Calculated properties

Calculations on Pt dissolved in HfC (Fm3̄m) (rich limits set by the pure elements or spontaneous vacancies, ignoring other compounds) with PBEsol on r²SCAN geometries (remark: the same calculation in r2SCAN missed its lab check) yield an equilibrium Ea for C-vacancy-assisted diffusion from the ground-state site, Hf-rich of 3.64 eV and an activation energy for C-vacancy-mediated diffusion at equilibrium under C-rich conditions, referenced to the most stable site of 5.86 eV.
Calculations on Pd dissolved in MoC (P6̄m2) (rich limits set by the pure elements or spontaneous vacancies, ignoring other compounds) with r2SCAN meta-GGA (remark: this method missed its lab check; this route is in doubt) yield an equilibrium Ea for C-vacancy-assisted diffusion from the ground-state site, Mo-rich of 7.04 eV and an activation energy for C-vacancy-mediated diffusion at equilibrium under C-rich conditions, referenced to the most stable site of 8.33 eV.